Simulation summary

DFT (r2SCAN) gives orthorhombic MoMnP (space group Pnma) a D_calc of 7.92 g/cm^3, an energy above the convex hull of competing phases of 9 meV/atom, a cohesive energy of 4.59 eV/atom and a DOS(E_F) of 0.45 per eV per atom.